Q: What does r2SCAN+rVV10 give for rock-salt HgTe (Fm-3m)?
A: The plasma energy ħω_p is 6.45 eV, the Fermi velocity vF (rms) is 8.78 ×10⁵ m/s and the ρλ is 11.2 ×10⁻¹⁶ Ω m².